Computed values

r²SCAN run on Sc6GeSe2S3 (C2/m), Zr incorporated on the Sc sublattice (site 2 of 2), 1 in 18 finished: substitution energy E_sub = 0.9 eV
HSE06+D3(BJ) run on InGa7Te2Se6 (P1), S incorporated on the Te sublattice (next to 1 Ga and 2 In), 1 in 4 (remark: doubtful: it includes the strain energy of another functional's geometry) finished: substitution energy E_sub = -1.1 eV
r²SCAN run on Y3ScPt12 (P4/mmm), Zr substituting for Y (site 2 of 2), 1 in 6 finished: substitution energy E_sub = -0.4 eV
r²SCAN run on h-YInO3, P incorporated on the O sublattice (site 3 of 4), 1 in 18 finished: substitution energy E_sub = 7.3 eV
MS0 run on Cu2ZnGeTe4 (I-4), B incorporated on the Zn sublattice, 1 in 5 (remark: doubtful: it includes the strain energy of another functional's geometry) finished: substitution energy E_sub = 2.4 eV
r²SCAN+rVV10 run on alpha-Co (P6_3/mmc), substitutional As, 1 in 36 finished: substitution energy E_sub = 0.1 eV
r²SCAN run on CdZn2S3 (P6_3mc), Mg incorporated on the Zn sublattice (site 2 of 2), 1 in 16 finished: substitution energy E_sub = -1.4 eV
r²SCAN run on Cu2SiSe3 (Cmc2_1), Ga incorporated on the Si sublattice, 1 in 6 finished: substitution energy E_sub = -0.7 eV
r²SCAN run on Heusler MnFe2Si, Li incorporated on the Fe sublattice, 1 in 16 (remark: doubtful: the cells may be in different spin or electronic states, so their differences needn't come from the stated change) finished: substitution energy E_sub = -0.2 eV
PET-MAD-S 1.6 (machine-learned potential) run on stannite-type Cu2ZnSnS4, Cd incorporated on the Zn sublattice, 1 in 4 finished: substitution energy E_sub = 0.5 eV
optB86b-vdW run on L10 VIr, Ni incorporated on the Ir sublattice, 1 in 16 (remark: doubtful: it includes the strain energy of another functional's geometry) finished: substitution energy E_sub = 0.6 eV
PET-OMAD-S (machine-learned potential) run on Ba2Pt5Au5 (Pmmm), Sr incorporated on the Ba sublattice (next to 6 Au and 12 Pt), 1 in 4 finished: substitution energy E_sub = -0.2 eV